First-principles data

diamond cubic Si, scandium substitutional (Sc_Si), charge 0, spin 1/2, about Cs symmetry, nucleus: Sc with 4 Si at 2.61 to 2.67 Å, part of the defect, 2.67 Å from the atom with the most spin | r²SCAN on HSE06 geometries (remark: not checked against measurements; sensitive to the k-mesh) | scandium-45 quadrupole coupling constant (QCC) 1.09 MHz
alpha-quartz SiO2 (space group #154), scandium atom occupying a silicon lattice site (Sc_Si), charge 0, spin 1/2, about C1 symmetry, nucleus: Sc with 4 O at 1.89 to 2.11 Å, part of the defect, 2.11 Å from the atom with the most spin | PBEsol on HSE06 geometries (remark: not checked against measurements; HSE06, which gave the structure, may spread the hole too far) | scandium-45 quadrupole coupling constant (QCC) -42.6 MHz